First-principles data

compound	method	remark	result
surface reaction CHCHCO_ads → C2H2_ads + CO_ads over Ir(100)	rev-vdW-DF2	this method missed its lab check	reaction barrier measured from the adsorbed reactant 0.05 eV
elementary step *HI → *H + *I on the Al-terminated (10-11) surface of Ni2Al3	rev-vdW-DF2	this method missed its lab check; the saddle is mainly another motion than the bond's breaking	reaction barrier measured from the adsorbed reactant 0.02 eV; E_TS relative to the gas-phase reactant -0.42 eV